Within transition-state theory on RPBE//r²SCAN+rVV10, the etch step (*O)3SiF + HCl(g) → (*O)2SiClF + *OH (HCl breaking the Si-O back bond) on α-cristobalite SiO₂(101) with 4.9 NH₂ per nm² (1.63 nm² surface cell) (remark: r2SCAN+rVV10 missed its lab check on barriers; a proton is already shared or passed in the adsorbed state; the surface is metastable, as it has a lower form) is found to have a log10 of the rate constant in s⁻¹ for reaction from the adsorbed state at 25 °C of -17.8 and a log10 of the rate constant in s⁻¹ for reaction from the adsorbed state at 250 °C of -4.7.
W migration by the vacancy mechanism in HfC (space group Fm-3m) (on Hf's site, paired with a vacancy of Hf) was studied in r2SCAN meta-GGA (remark: not checked against measurements), where its binding energy of the solute–vacancy pair (positive values mean binding) equals 0.72 eV.
Within r²SCAN on r²SCAN+rVV10 geometries, an F atom (bonded to Xe) of intact adsorbed XeF2 on pristine (1̄11) facet of m-ZrO₂ (coverage 0.75 × 10¹⁴ cm⁻²) (remark: at best metastable, as a reacted form is lower) is found to have a net Bader charge of the fluorine atom in the ground state of -0.56 e.
chlorine-doped 2H-MoSe₂ (P63/mmc) at a doping level of 3.2×10²⁰ atoms/cm³ (1% Se-site substitution) (bulk, supercell with neutral dopants, fixed undoped r2SCAN+rVV10 lattice, Wyckoff site symmetry 3m, spin-orbit coupling omitted) was studied in r²SCAN on r²SCAN+rVV10 geometries (remark: not checked against measurements; another form is close in energy, and other methods may prefer it; one dopant per cell can't show mixed charge states), where its number of conduction electrons per impurity atom equals 1.